DFT results

## monoclinic Bi5Cu4S10 (C2/m), (001) slab, S-terminated, with Cu beneath
DFT (r2SCAN) results
work function: 5.41 eV

## tetragonal Sc2Mg2Ag (I4/mmm), (101) slab, Sc-terminated, with Sc beneath
DFT (r2SCAN) results
work function: 3.28 eV

## DyB2C2 (P4/mbm), (100) surface, ending in half a plane of Dy over B
DFT (r2SCAN) results
work function: 2.21 eV

## CaZnSi (P63/mmc), (10-10) surface, ending in ZnSi over ZnSi
DFT (r2SCAN) results
work function: 4.78 eV

## orthorhombic ordered ScSe0.75S0.25 (Cmmm), (110) slab, terminated by half a layer of Se, with 2 Sc beneath
DFT (r2SCAN) results
work function: 4.57 eV

## TaO2 (P21/c), (11-1) surface, ending in O over O and Ta
DFT (r2SCAN) results
work function: 3.24 eV

## Cr2B (I4/mcm), (101) surface, ending in Cr over B
DFT (r2SCAN) results
work function: 4.25 eV
experimental value: Cr2B (phase not stated): work function 2.58 eV (298 K)

## YbB6 (Pm-3m), (100) surface, ending in half a plane of Yb over B
DFT (r2SCAN) results
work function: 4.18 eV
experimental value: YbB6 (Pm-3m): work function 3.13 eV (Richardson constant 2.5 A/cm2K2)

## CdSnSbAs (Cc), (001) surface, ending in CdSn over SbAs
r²SCAN+rVV10 results
work function: 4.26 eV

## orthorhombic Ca3Au3In (Pnma), (100) slab, Ca-terminated, with Au beneath
DFT (r2SCAN) results
work function: 3.10 eV

## orthorhombic Y3MgRuIr2Zn2 (Amm2), (031) slab, MgZn-terminated, with RuIr2 beneath
DFT (r2SCAN) results
work function: 3.98 eV

## orthorhombic Lu3Cu4Si4 (Immm), (001) slab, LuSi2-terminated, with Lu beneath
DFT (r2SCAN) results
work function: 4.47 eV

## orthorhombic Pr2Tl (Pmmn), (001) slab, Tl-terminated, with Pr beneath
DFT (r2SCAN) results
work function: 3.41 eV

## cubic Y3Ru4Ge13 (Pm-3n), (100) slab, terminated by 2 Ge, with 2 Ge and YRu4 beneath
DFT (r2SCAN) results
work function: 4.56 eV

## orthorhombic CuSnSbS4 (Imma), (101) slab, terminated by half a layer of Sb, with Cu beneath
DFT (r2SCAN) results
work function: 4.62 eV

## Mn5Sn7 (I4mm), (100) surface, ending in half a plane of Mn over half a plane of Sn and Mn3Sn3
DFT (r2SCAN) results
work function: 4.32 eV